formula	symmetry	case	functional	Sb Mössbauer isomer shift with respect to InSb [mm/s]	Sb quadrupole interaction eQV_zz [mm/s]	EFG tensor eigenvalue Vzz for Sb [×10²¹ V/m²]	η of the EFG at Sb
Hf2GeSb	R3m	121Sb Mössbauer spectrum	r²SCAN	1.61	-0.92	2.10	0.00
orthorhombic Pb₄Zr₂Sb₂O₁₃	Imm2, No. 44	antimony-121 Mössbauer spectra	r²SCAN	8.41	-3.44	7.84	0.16
layered double perovskite Cs₄CdSb₂Cl₁₂	-	antimony-121 Mössbauer spectra	r²SCAN+rVV10	-9.42	3.31	-7.56	0.00
hexagonal Hg₂Tl₆Sb	P-62m, No. 189	antimony-121 Mössbauer spectra	r²SCAN	-1.43	2.06	-4.71	0.00
rhombohedral Sc₃Rh₄Sb	R-3m, No. 166	antimony-121 Mössbauer spectra	r²SCAN	2.84	1.47	-3.36	0.00
rhombohedral Ag₃ScSb₃Se₈	R-3m, No. 166	antimony-121 Mössbauer spectra	r²SCAN	-6.45	-1.22	2.79	0.24
orthorhombic Na₈Sb₂Se	Immm, No. 71	antimony-121 Mössbauer spectra	r²SCAN+rVV10	1.34	2.57	-5.86	0.04
C20H22AuF6N2O6Sb	P-1	121Sb Mössbauer spectrum	r²SCAN+rVV10	9.90	0.39	-0.90	0.91
hexagonal NdPtSb	P6₃mc, No. 186	antimony-121 Mössbauer spectra	r²SCAN	2.02	2.49	-5.68	0.00
SrEuAg2Sb2	P-3m1	121Sb Mössbauer spectrum	r²SCAN+rVV10	1.71	5.93	-13.5	0.00
monoclinic PtSbTe₄	P2/m, No. 10	antimony-121 Mössbauer spectra	r²SCAN+rVV10	-4.11	-3.08	7.02	0.78
monoclinic Tl₃InSb₂Se₆	C2/m, No. 12	antimony-121 Mössbauer spectra	r²SCAN+rVV10	-7.92	-0.13	0.31	0.54
tetragonal CaPd₇Sb₂	I4/mmm, No. 139	antimony-121 Mössbauer spectra	r²SCAN	1.47	2.45	-5.60	0.00
tetragonal MgAg₂Sb	I4/mmm, No. 139	antimony-121 Mössbauer spectra	r²SCAN	-1.11	-12.81	29.2	0.00
rhombohedral KCd₄SbP₂	R-3m, No. 166	antimony-121 Mössbauer spectra	r²SCAN+rVV10	0.58	-2.10	4.80	0.00
monoclinic La₆Sb₂AsTe₃	C2/m, No. 12	antimony-121 Mössbauer spectra	r²SCAN+rVV10	1.19	-0.71	1.62	0.21
tetragonal BaIn₂Sb	P4mm, No. 99	antimony-121 Mössbauer spectra	r²SCAN+rVV10	0.04	-1.97	4.50	0.00
monoclinic Mg₆In₅Sb	P2/m, No. 10	antimony-121 Mössbauer spectra	r²SCAN	-1.68	3.24	-7.39	0.82
monoclinic Ti₈GaSb₂	C2/m, No. 12	antimony-121 Mössbauer spectra	r²SCAN	1.91	-2.67	6.10	0.24
triclinic Ag₂Sb₂S₅	P-1, No. 2	antimony-121 Mössbauer spectra	r²SCAN	-6.14	7.96	-18.2	0.20
Ti6PtSb	Pm-3	121Sb Mössbauer spectrum	r²SCAN	2.68	-0.09	0.196	0.65
tetragonal BaPt₆Sb₄	I-42m, No. 121	antimony-121 Mössbauer spectra	r²SCAN	0.55	5.37	-12.2	0.65
rhombohedral Rb₃PaSb₃Se₈	R-3m, No. 166	antimony-121 Mössbauer spectra	r²SCAN+rVV10	-8.33	-1.40	3.19	0.09
tetragonal ErZrSb	I4/mmm, No. 139	antimony-121 Mössbauer spectra	r²SCAN	2.16	-0.87	1.99	0.00